DFT results

crystal & system & method & remark & result \\
\hline
WCl6 on an initially clean TiO2(101) surface, anatase polymorph & not dissociated, surface concentration 0.86E14 cm-2 & rev-vdW-DF2//r2SCAN+rVV10 & not checked against measurements; at best metastable, as a reacted form is lower in r2SCAN+rVV10 & adsorbate binding energy Eb (more negative = stronger binding) -0.62 eV \\
alpha-silicon nitride & Al_Si, at the 6c position, 4 × N at ⟨d⟩ = 1.73 Å & DD-RSH-CAM & a lower state may be missing; a further charge may be stable; this method missed its lab check & lowest stable charge state -1 e \\
splitting of chemisorbed CH3C into adsorbed CH2C and a hydrogen adatom on Si-terminated NbSi2(10-12) & - & harmonic transition-state theory on r2SCAN+rVV10//rev-vdW-DF2 & the same calculation in rev-vdW-DF2 missed its lab check on barriers; the barrier may be too low, as DFT didn't follow the whole path & 200 °C forward rate constant, log10(k/s⁻¹) 5.0; 300 °C forward rate constant, log10(k/s⁻¹) 6.3; 400 °C forward rate constant, log10(k/s⁻¹) 7.3; 300 °C reverse rate constant per site at unit coverages, log10(k/s⁻¹) 6.0 \\
borazine adsorbed on hydroxylated α-Al2O3(0001), with 15.3 bridging OH per nm² & coverage 0.73 per nm², intact & r2SCAN+rVV10 & - & net atoms-in-molecules (Bader) charge on the adsorbate 0.00 e; adsorption-induced vacuum level shift 0.01 eV \\
wurtzite GaN with Sb on 33.3% of the cation sites & stress-free, one quasi-random Ga32Sb16N48 cell, single domain & r²SCAN & not checked against measurements & piezoelectric coefficient e31 -0.63 C/m²; piezoelectric coefficient e15 0.16 C/m²; effective thin-film piezoelectric coefficient e31,f -0.30 C/m² \\
an isolated pair of neutral Te and I atoms & lowest electronic state found, classical scattering by the repulsive part of the potential, by centre-of-mass energy & scalar-relativistic LDA & not checked against measurements & momentum-transport cross section for collisions at 100 eV 6.05 Å²; momentum-transport cross section for collisions at 300 eV 3.82 Å²; momentum-transport cross section for collisions at 1000 eV 2.15 Å²; momentum-transport cross section for collisions at 3000 eV 1.14 Å² \\
3-atom Ti cluster adsorbed on Si(111) whose top Si atoms each carry one CH3 & best structure from the search, no reaction with the substrate & rev-vdW-DF2 & the same calculation in r2SCAN+rVV10 missed its lab check; an atom lies within the surface; includes the cost of raising sunken adatoms to the surface; rests on an intact structure that is metastable against reacting with the surface & binding energy per atom relative to isolated adatoms (positive = bound) -0.22 eV \\
gaseous PbBr3 & name: lead tribromide & ωB97M-V without VV10//ωB97X-D3(BJ) & - & dipole moment 2.14 D \\
T-phase (P42/nmc) Hf0.5Zr0.5O2 (110) film with 6 layers of metal ions and vacuum on both sides & indices in the a, b, c = 3.6, 3.6, 5.2 Å setting, Hf/Zr alternating plane by plane, after adsorption of 2 H2O per side per 26 Å² cell & HSE06 on r2SCAN+rVV10 geometries & not checked against measurements; it may have no barrier to the lower form; sensitive to the arrangement of H; only metastable; the k-mesh can miss a band edge & χ (bulk CBM, two-surface average) 0.81 eV \\
gas-phase dissociation ZrCpBr → ZrBr + Cp & - & ωB97M-V//ωB97X-D3(BJ) & not checked against measurements; a ground state's spin is unsure & bond dissociation energy at 0 K 5.01 eV \\
first intermediate in the aqueous cleavage of the Sn-O bond of Sn(CH3)(OH)2-OSn(OH)2CH3 (a cluster model of a tin-oxo resist) by two HF & 3 further explicit waters, etchant at 1 mol/L, its parts already together, a path on which the metal first binds the new group; at this point: with the bond whole and a new group other than water on the metal & B3LYP-D4/C-PCM & - & r(Sn–O_leaving) 2.079 Å; new Sn–F bond length 2.083 Å; angle of the new bond relative to the bond to the leaving group 86 ° \\
low-cristobalite SiO2 (101) facet terminated by single silanols at 4.9/nm² & N atom (in C16H41HfN4; bonded to 2 C and Hf; N-C 1.46 Å, N-Hf 2.11 Å) of reacted Hf(NEt2)4 (turned into C16H41HfN4 (with H from the slab, on O)), surface concentration Γ = 0.61 nm⁻² & PBEsol ΔSCF on r2SCAN+rVV10 geometries & its lab check passed, but had no case like this; other products may be lower & N 1s core-electron binding energy (CEBE) from the adsorbate-free substrate's vacuum level on a scale anchored to one measured line 402.19 eV \\